An O_C center (next to 4 Si) in ordered Ge3.5Si3.5C in P1, #1 (1 in 4) was studied in DFT-r2SCAN, where its substitution energy equals -3.48 eV.
Within DFT-r2SCAN, BaMg2AgSi(100) in I4mm, #107 (9.1 Å film) is found to have a workfunction of 3.04 eV.
Within DFT-HSE06, Zn16CS15 in P3m1, #156 is found to have a calculated largest energy gap near the Fermi level of 2.187 eV, a calculated E_LUMO − E_HOMO of 0.000 eV and a largest atomic spin magnetic moment of 0.640 μB.
A neutral Sc-on-Ba antisite in Ba2ScHfO6 in Fm-3m (30-atom cell) was studied in DFT-r2SCAN, where its density of states within about 0.4 eV of the Fermi energy equals 0.588 states/eV per atom.
Within DFT-HSE06, an Au_Ni center in Ir2CoNiAl4 in P4/mmm, #123 (1 in 4) is found to have a density of states within about 0.4 eV of the Fermi energy of 0.210 states/eV per atom, a spin polarisation near the Fermi level of 30.80 %, a total magnetic moment per cell of 4.407 μB and a largest atomic spin magnetic moment of 1.483 μB.
Within r²SCAN+D3(BJ)-ATM, the (010) surface of In2B2PAs3 in Cm (9.3 Å film) is found to have an E_vac − E_VBM of 4.49 eV.
Within HISS, the (100) surface of Hg2Zn3Se5 in Imm2 (4.1 Å film) is found to have an E_vac − E_VBM of 6.46 eV.
Within GAM, a neutral Vac_As center (site 3 of 5) in ordered GaP0.375As0.625 in R3m, #160 (48-atom cell) (remark: doubtful) is found to have a total magnetic moment per cell of 0.378 μB and a largest atomic spin magnetic moment of 0.041 μB.